DFT results

1. RuO2(110) [P42/mnm]/Cu2CdGeTe4(001) [I-42m]: r²SCAN+rVV10 (remark: this method failed a lab check: work of separation) work of separation 0.87 J/m^2
2. TiSi(110) [Pnma]/YCrO3(100) [Pnma]: r²SCAN+rVV10 (remark: this method failed a lab check: work of separation) work of separation 2.40 J/m^2
3. RbLaSe2(10-11) [R-3m]/InGaAs2(100) [P-4m2] [zincblende (110)]: r²SCAN+rVV10 work of separation 0.43 J/m^2, minimum interfacial distance 2.38 angstrom, interfacial dipole energy -1.47 eV
4. Ir(111) on top of B-terminated ReB2(0001): r²SCAN+rVV10 work of separation 4.12 J/m^2, work of adhesion (lesser of the work of separation and twice the metal surface energy) 4.12 J/m^2, θ_c 65 degrees, interlayer distance at the interface 1.36 angstrom
5. PtCoO2(0001) [R-3m]/InSiTe3(0001) [P-31m]: r²SCAN+rVV10 (remark: this method failed a lab check: work of separation) work of separation 2.99 J/m^2
6. PtGe(001) [Pnma]/Ir2P(100) [Fm-3m]: r²SCAN+rVV10 work of separation 3.45 J/m^2, minimum interfacial distance 2.39 angstrom, CPD -0.36 eV
7. Cu2SiS3(010) [Cc]/ZrO2(100) [P42/nmc]: r²SCAN+rVV10 work of separation 1.58 J/m^2, minimum interfacial distance 1.66 angstrom, interfacial dipole energy 2.51 eV
8. Fm-3m Au(111) on P4/mmm NbRu(101): r²SCAN+rVV10 work of separation 3.31 J/m^2, minimum interfacial distance 2.71 angstrom, CPD 0.86 eV
9. SrCN2(01-12) [R-3m]/Y2MoO6(010) [C2/c]: r²SCAN+rVV10 work of separation 1.15 J/m^2, minimum interfacial distance 2.29 angstrom, interfacial dipole energy -1.41 eV
10. SrMg2Bi2(10-11) [P-3m1]/Zr3GeO8(103) [I-42m]: r²SCAN+rVV10 work of separation 1.78 J/m^2, minimum interfacial distance 1.95 angstrom, interfacial dipole energy -1.18 eV
11. Fd-3m LaMg2(111) on Fm-3m Rh(111): r²SCAN+rVV10 work of separation 3.94 J/m^2, minimum interfacial distance 2.37 angstrom, CPD -2.11 eV
12. RuO2(110) [P42/mnm]/AuSn(10-11) [P63/mmc]: r²SCAN+rVV10 work of separation 1.82 J/m^2, minimum interfacial distance 2.08 angstrom, CPD 1.08 eV
13. LaCuOSe(102) [P4/nmm]/K3Sb(10-11) [P63/mmc]: r²SCAN+rVV10 work of separation 0.60 J/m^2, minimum interfacial distance 2.65 angstrom, interfacial dipole energy 1.23 eV
14. Fd-3m ScNi2(100) on Pnma Co2Si(001): r²SCAN+rVV10 work of separation 4.01 J/m^2, minimum interfacial distance 2.30 angstrom, CPD -1.43 eV
15. Fm-3m YP(100) on Fm-3m HoAs(100): r²SCAN+rVV10 work of separation 1.92 J/m^2, minimum interfacial distance 2.82 angstrom, CPD 0.06 eV
16. LaBi(100) [Fm-3m]/YSi2(11-20) [P6/mmm]: r²SCAN+rVV10 work of separation 0.94 J/m^2, minimum interfacial distance 2.99 angstrom, CPD 0.12 eV